First-principles data

We ran HSE06 on Hf₂N₄NbTa (space group P3m1) (remark: doubtful: it includes the strain energy of another functional's geometry) and found that its formation energy from the elements is -1.45 eV/atom.
When Co₈Pd (space group I4/mmm) is calculated with PBEsol, the formation energy from the elements is 0.05 eV/atom.
When AsGeTi (space group P4/nmm) is calculated with rSCAN, the formation energy from the elements is -0.60 eV/atom.
We ran r2SCAN on BaSrZnAs2 (space group Cmc21) and found that its formation energy from the elements is -1.17 eV/atom.
When GaInSe₂ (space group R3m) is calculated with rVV10, the formation energy from the elements is -0.50 eV/atom.
When Ca3HfZr2Bi6 (space group C2/m) is calculated with r2SCAN+SOC (remark: doubtful: it includes the strain energy of another functional's geometry), the formation energy from the elements is -0.68 eV/atom.
When Ge₂Pt₃SnTi₃ (space group I4̄m2) is calculated with rev-vdW-DF2 (remark: doubtful: it includes the strain energy of another functional's geometry), the formation energy from the elements is -0.80 eV/atom.
We ran HSE06 on A15 AuZr₃ and found that its formation energy from the elements is -0.35 eV/atom.
When scheelite LuO₄V is calculated with BEEF-vdW, the formation energy from the elements is -3.01 eV/atom.
When MoPb₂ (space group I4/mcm) is calculated with mBEEF, the formation energy from the elements is 0.34 eV/atom.
We ran MACE-MPA-0 (machine-learned potential) on Al₃Ni₆Ta₂Ti (space group Immm) and found that its formation energy from the elements is -0.50 eV/atom.
When B₄HfY (space group P6/mmm) (m/n superlattice, m = 2, n = 2) is calculated with rMS-RPBEl, the formation energy from the elements is -0.81 eV/atom.
When BaSnN2 (space group P4/nmm) is calculated with MS1, the formation energy from the elements is -0.24 eV/atom.
When CsPZn (space group P6₃/mmc) is calculated with r2SCAN, the formation energy from the elements is -0.53 eV/atom.
When C₂MgO₆Pb (space group R3̄) is calculated with PBEsol, the formation energy from the elements is -1.79 eV/atom.
We ran PBEsol on Hf₂MnPt₄V (space group Cmmm) (remark: doubtful) and found that its formation energy from the elements is -0.73 eV/atom.
We ran rev-vdW-DF2 on Ag₃RuY₄ (space group P4/mmm) and found that its formation energy from the elements is -0.37 eV/atom.
We ran revTPSS on Ge₄SeTe₃ (space group Cmmm) (remark: doubtful: it includes the strain energy of another functional's geometry) and found that its formation energy from the elements is -0.13 eV/atom.
We ran PBEsol on RbKZn2Sb2 (space group P-3m1) and found that its formation energy from the elements is -0.36 eV/atom.
We ran RPA@r2SCAN on O₄SiTi (space group Cmmm) and found that its formation energy from the elements is -2.99 eV/atom.
We ran PBEsol on Ge₂IrPt (space group Pmc2₁) and found that its formation energy from the elements is -0.47 eV/atom.
We ran r2SCAN on LaYCu2O4 (space group P-3m1) and found that its formation energy from the elements is -2.51 eV/atom.
When NbSiW (space group Fmmm) is calculated with PET-OMat-S (machine-learned potential), the formation energy from the elements is -0.38 eV/atom.
When CGaSc₂ MAX phase is calculated with HSE06, the formation energy from the elements is -0.67 eV/atom.
We ran AM05 on Ge₄Pb (space group R3m) (remark: doubtful: it includes the strain energy of another functional's geometry) and found that its formation energy from the elements is 0.16 eV/atom.
We ran r2SCAN+D3(BJ) on YLuGa2Te6 (space group Cm) and found that its formation energy from the elements is -0.98 eV/atom.
When Se₄Sn₃Te₂ (space group P3̄m1) is calculated with rVV10, the formation energy from the elements is -0.21 eV/atom.
When GeS₂Se₂Sn (space group Cm) is calculated with rVV10, the formation energy from the elements is -0.27 eV/atom.
We ran MS2 on HgO₃Ti (space group R3̄) (remark: doubtful: it includes the strain energy of another functional's geometry) and found that its formation energy from the elements is -1.97 eV/atom.
We ran HSE06 on HgTi₄Zn₃ (space group I4/mmm) and found that its formation energy from the elements is -0.22 eV/atom.
We ran vdW-DF-cx on AuC₂SbTi₄ (space group P6̄m2) and found that its formation energy from the elements is -0.75 eV/atom.
We ran AM05 on MoP₂Si₂Ta (space group P4mm) and found that its formation energy from the elements is -0.60 eV/atom.